DFT results

cubic ordered AgI0.25Cl0.75 [Pm-3m] was studied in RPA@r²SCAN, where its energy of mixing from AgCl and AgI in the Fm-3m structure equals 31.89 meV/atom.
tetragonal ordered AgI0.5Cl0.5 [P4/mmm] was studied in PET-OMAD-S (machine-learned potential) (remark: doubtful: the cell and its end members may not have kept one structure), where its energy of mixing from AgCl and AgI in the Fm-3m structure equals 22.87 meV/atom.